{"formula": "α-cristobalite SiO₂(101) with 4.9 × 10¹⁴ F atoms per cm²", "case": "ligand transfer F* + BI3 → I* + BFI2, which hands I to a top Si atom (originally bonded to 3 O and 1 F), 1.63 nm^2 surface supercell", "xc": "r2SCAN+rVV10", "transition-state Bader charge of the reacting Si atom [e]": 3.21, "transition-state Bader charge of the reacting F atom [e]": -0.91, "transition-state Bader charge of the reacting B atom [e]": 0.99, "transition-state Bader charge of the reacting I atom [e]": -0.29}
{"formula": "Cl/NH-terminated β-Si₃N₄(0001) (6.0 Cl/nm², 6.0 NH/nm²)", "case": "etch step (*N)SiCl3 + HCl(g) → *NH + SiCl4(g) (HCl breaking the last Si-N back bond; once the site has reacted with 2 HCl), supercell cross-section 1.50 nm²", "xc": "r2SCAN+rVV10", "remark": "includes the strain of a crowded layer; charges from the smooth valence density", "transition-state Bader charge q of the reacting silicon atom [e]": 2.90, "transition-state Bader charge q of the reacting nitrogen atom [e]": -2.12, "transition-state Bader charge q of the reacting chlorine atom [e]": -0.55, "transition-state Bader charge q of the reacting hydrogen atom [e]": 0.41}